Formula	Symmetry	Method	E_f [eV atom⁻¹]
TaZrCN	R-3m	DFT (PBEsol)	-1.22